{"compound": "WMoBaO₆", "space_group": "P3̄1c", "method": "r2SCAN", "volume [Å³/atom]": 15.5}
{"compound": "TaC", "space_group": "P-62m", "system": "on the lattice of TaN", "method": "SCAN", "density of states within about 0.2 eV of the Fermi level [states/eV per atom]": 0.617}